Calculations on tetragonal NaLi2CrO4 (I-42m) with DFT-PBEsol yield an E_form of -2.03 eV per atom.
With DFT-PBEsol, we obtain for orthorhombic WMn2B4 (Immm) (under biaxial strain of +4.5% in the (010) plane) a magnetization M of 0.50 μ_B/atom.
With DFT-r2SCAN, we obtain for rhombohedral CO2 (R-3c) (remark: doubtful: it includes the strain energy of another functional's geometry) an E_form of -1.39 eV per atom.
Calculations on tetragonal Pt3In (I4/mmm) ([110] axis strained uniaxially by +2.4%) with DFT-r2SCAN yield an average DOS within approximately ±0.2 eV of the Fermi level of 0.831 states/eV per atom, a mean Fermi speed of 3.495 10⁵ m/s, an E_strained − E_unstrained of 3.465 meV/atom and a uniaxial stress σ (positive in tension) of 2.589 GPa.
With DFT-PBEsol, we obtain for monoclinic CsCuAs (C2/m) a compression modulus of 23 GPa.
Calculations on Co8Mn3FeGa4 (Pm-3m) with WC yield an average DOS within approximately ±0.4 eV of the Fermi level of 0.595 states/eV per atom, a spin polarisation in the vicinity of the Fermi level of 51.85 % and a largest local spin magnetic moment μ_spin of 2.659 μB.
With WC, we obtain for HgSnAs2 (Cm) a calculated energy gap of 0.00 eV.
With DFT-HSE06, we obtain for tetragonal Mg4Sc5Ni (P4/mmm) ([001] axis strained uniaxially by -1%) a calculated energy gap of 0.00 eV.
With GAM, we obtain for tetragonal In4Al2Sb3As3 (P-4m2) a c44 of 31.10 GPa, a Poisson's ratio (Voigt–Reuss–Hill average) of 0.238, an empirically estimated Vickers hardness of 3.752 GPa, an isotropic aggregate VP of 3.899 km/s, a vt (polycrystal) of 2.285 km/s and an elastic-constant Debye temperature TD of 237.4 K.
Calculations on trigonal Ge2Bi2S5 (P-3m1) (under biaxial strain of +2.4% in the (0001) plane) with r²SCANh yield an onset energy of strong light absorption (abs. coeff. 10/μm) of 1.828 eV, a reflectance at 589 nm of 47.81 %, an index of refraction n for 589 nm light of 5.331, a k at 589 nm of 0.883, an index of refraction n for 193 nm light of 0.769 and a k at 193 nm of 1.985.
Calculations on tetragonal Ag8Ni (I4/mmm) with DFT-HSE06 yield a volume per atom of 16.9 Å³ per atom.
Calculations on hexagonal TiMoS2Te2 (P-6m2) (+2.25% (0001) biaxial strain, out-of-plane dimension fixed) with rev-vdW-DF2 yield an average nearest-neighbor distance of 2.613 Å, a smallest first-neighbour distance of titanium of 2.497 Å and a longest Ti–neighbour distance in the first coordination sphere of 2.497 Å.
With r²SCAN+D3(BJ), we obtain for Hf2SSe3 (P3m1) (-3% biaxial strain in the (0001) plane) an average in-plane stress (σxx + σyy)/2 (tensile > 0) of -5.320 GPa.
Calculations on triclinic Fe3AlInSi3 (P-1) (under biaxial strain of -2% in the (001) plane) with MACE-MPA-0 (machine-learned potential) yield an E_strained − E_unstrained of 9.969 meV/atom and an average in-plane stress (σxx + σyy)/2 (tensile > 0) of -6.431 GPa.
With DFT-r2SCAN, we obtain for monoclinic MnRuSi2 (P21) a mass density of 6.908 g/cm3, an average nearest-neighbor distance of 2.380 Å, a lattice parameter a of 4.649 Å, a length of lattice vector b of 4.708 Å, a lattice parameter c of 4.662 Å and an angle between the a and c axes of the conventional cell of 91.11 deg.
With PBE0, we obtain for rhombohedral Na2BaBe2F8 (R-3m) (lattice fixed to that of Na2SrBe2F8) a calculated direct gap Eg,dir of 10.16 eV.